Crystal, Symmetry, Case, Theory, Remark, Result
amorphous SiO2, -, "reaction Si-O + HF → Si-F + H-O of one molecule with one Si-O bond, at one 1.63 Å bond picked as typical, with the attacked Si bonded to 4 O, and the leaving O to 2 Si at an angle of 126° to the bond", transition-state theory on r2SCAN+rVV10, not checked against measurements; a learned potential made the glass; the highest of 2 saddles; no tunnelling or back reaction, "log10 prefactor (s⁻¹, incl. ZPE term, 900 °C) 12.0"
wurtzite GaN, P63mc, "Mg on Ga's site, in its lowest form at each charge", DFT-HSE06, "unreliable, as a carrier is only weakly bound; not checked against measurements", "(0/-1) charge transition level above the VBM at -1.5% hydrostatic volume change 0.221 eV; (0/-1) charge transition level above the VBM at +1.5% hydrostatic volume change 0.213 eV; (0/-1) charge transition level above the VBM at -2% biaxial strain in the (001) plane 0.227 eV; (0/-1) charge transition level above the VBM at +2% biaxial strain in the (001) plane 0.197 eV; Fermi level above EV at which the stable charge state changes between 0 and -1, for the lowest-energy defect orientation at -1% strain under uniaxial stress along [100] 0.219 eV; Fermi level above EV at which the stable charge state changes between 0 and -1, for the lowest-energy defect orientation at +1% strain under uniaxial stress along [100] 0.214 eV"
bare TiN(100), -, "ordered monolayer of the thiol C11H24OS (R-SH → RS* + ½ H2, R = 11-hydroxyundecyl), 3.2 molecules per nm², 2 per cell", BEEF-vdW on rev-vdW-DF2 geometries, not checked against measurements, reaction energy per molecule relative to the uncoated surface and gas-phase molecules (negative = favorable) -1.62 eV; work function of the surface without the monolayer 3.14 eV
gas-phase abstraction Ir(acac)(cod) + H → Ir(CH3C(O)CHC(CH2)O)(cod) + H2, -, "acac: acetylacetonate, cod: 1,5-cyclooctadiene", transition-state theory with Eckart tunneling on ωB97M-V//ωB97X-D3(BJ), not checked against measurements, decadic logarithm of the fraction of reactive collisions in the infinite-pressure limit at 100 °C -6.1; decadic logarithm of the fraction of reactive collisions in the infinite-pressure limit at 200 °C -5.4; decadic logarithm of the fraction of reactive collisions in the infinite-pressure limit at 300 °C -4.8; decadic logarithm of the fraction of reactive collisions in the infinite-pressure limit at 400 °C -4.4
"near-interfacial V_O defect with one H atom added, a-HfO2 on a-In2O3", -, at a depth of 0.6 Å in amorphous In2O3 from interface 1, DFT-HSE06, one site in one model; the passivant doesn't stay bonded at the defect; this method missed its lab check, "isotropic HFCC (115In) of the atom with the largest spin population, charge state +2 2153.3 MHz"
amorphous 4:2:3 indium-gallium-zinc oxide, -, "O atom (neighbours Ga at 1.84 Å (which has 4 O), Ga at 1.86 Å (4 O), Ga at 1.94 Å (5 O)), defect-free quenched configuration #4, spectral broadening 1 eV, measured ZnO peak used as the energy calibration standard", r2SCAN with a full core hole, not checked against measurements; a learned potential made the glass, X-ray absorption cross-section σ at O K-edge peak 1 of 2 1.23 Mb; O K-edge absorption cross section at the 2nd of 2 peaks 0.67 Mb
clean tungsten (110) surface, -, "bis(tert-butylimido)bis(dimethylamido)molybdenum adsorbed on a full inhibitor layer of 3-hexyne (bound by hexyne → C6H9* + ½ H2; 3.4 per nm²), less one molecule per cell,, 1.48 nm² surface unit cell", transition-state theory on optB88-vdW//r2SCAN+rVV10, not checked against measurements; with estimated vibrations, "kB T² d ln k_des/dT for molecular desorption at 250 °C 1.04 eV; 150 °C rate constant for desorption as the intact molecule, as log10(k/s⁻¹) 7.3; 250 °C rate constant for desorption as the intact molecule, as log10(k/s⁻¹) 9.7; 350 °C rate constant for desorption as the intact molecule, as log10(k/s⁻¹) 11.3"
B2 PdCu, Pm-3m, r2SCAN structure, PBEsol + Boltzmann transport with a constant relaxation time, the same calculation in r2SCAN missed its lab check on Hall coefficients for a constant mean free path; the mean Hall coefficient's sign depends on the scattering that is assumed, low-field ordinary Hall constant at 295 K (positive if hole-like) -0.693 ×10⁻¹⁰ m³/C
Mo on Si's site in a stack of amorphous SiO2 between Mo(110) electrodes with 1.8 more O per nm², -, "interface 1, 2.4 Å from the electrode's outermost plane, site with 4 O neighbours, 8.9×10¹³ per cm²", LAK, one site in one model; includes another atom's leaving its site, Bader electrons gained by the electrode from the defect -0.79; Bader partial charge of Mo 1.31 e
β-Si3N4, P63/m, "C on Si's site next to C on Si's site, charge -4, C1 but nearly Cs symmetry, local vibrational mode: the 2nd highest of 5 found about its light atoms", DFT-r2SCAN, the structure may be metastable in r2SCAN; further local modes may be missing, harmonic frequency 1453 cm-1; harmonic frequency with both ¹²C atoms of the defect replaced by ¹³C 1416 cm-1; harmonic frequency ω with nitrogen-15 substituted for one nitrogen-14 atom at a distance of 1.19 Å from the defect's carbon 1439 cm-1
"Ce-substituted Pca2₁ HfO2, 6.25% of cation sites", -, "(001) layer biaxially strained by 0%, one Hf30Ce2O64 quasirandom cell, no configurational averaging", r2SCAN+rVV10, not checked against measurements, "mean static relative permittivity at constant strain 22.1; out-of-plane static dielectric constant at fixed strain 22.9; average high-frequency dielectric constant ε∞ 4.88; low-frequency dielectric constant along [100], the long axis, at constant strain 19.7; ε22^S (static) 23.9; polar-axis (c) static dielectric constant, strain-clamped 22.9"
cyclo-[C(CH2CH3)(SiCl3)CHCHCHCH] on Si-terminated NiSi2(111), -, -, rev-vdW-DF2, this method missed its lab check, "Ead (negative = bound) -0.94 eV; formation energy ΔEf with respect to gaseous CH4, SiH4, HCl and H2 3.70 eV"